First-principles data

According to PBEsol on r²SCAN geometries, titanium-site chromium in cubic RuTi (Pm$\bar{3}$m) (element-rich limits at μ$_i$ = μ$_i$(pure element) or where a vacancy formation energy reaches zero, other compounds neglected) (remark: not checked against measurements) has a Cr impurity formation energy in the Ru-rich limit, referenced to bulk Cr of 0.63 eV and a Cr impurity formation energy in the Ti-rich limit, referenced to bulk Cr of 2.14 eV.
According to DFT (r2SCAN), interstitial H in HfB2 (P6/mmm) (most stable site, H next to 1 B) has a d$_{min}$(H-B) of 1.40 Å and a H offset from the nearest ideal B position of 1.36 Å.
According to r²SCAN ΔSCF on r²SCAN+rVV10 geometries, a surface Hf atom (bonded to 6 O, and to O of the adsorbate; 0.9 Å below the adsorbate-free surface's top heavy atom; one of 2 alike) beside intact adsorbed CoCp(CO)2 on clean m-HfO$_2$($\bar{1}$11) (coverage 0.76 × 10¹⁴ cm⁻²) (remark: its lab check passed, but had no case like this; its calibration, in a metal, may not carry over; less sure, as electrons probably drifted into a level that the hole pulls down; less sure for a transition metal in a compound) has a Hf 4f7/2 binding energy (referenced to the vacuum level of the adsorbate-free surface, calibrated to one measured line) of 21.60 eV.
At the hybrid DFT (HSE06) level, an interstitial H atom near the interface of a Si$_3$N$_4$ layer on Si(111) (0.6 Å inside a-Si$_3$N$_4$ from interface 1, coordinated by 1 N (q = +1) or 1 Si (q = -1)) (remark: one site in one model; a metastable level; its rebonding leaves an atom further out short of a bond; this method missed its lab check) shows a 0/-1 trap level above the silicon valence band edge of 0.62 eV, an E$_{CBM}$(Si) − ε(0/-1) of 0.50 eV, a 0/-1 trap level above the valence band edge of amorphous Si$_3$N$_4$ of 2.11 eV and an E$_{CBM}$(a-Si$_3$N$_4$) − ε(0/-1) of 2.33 eV.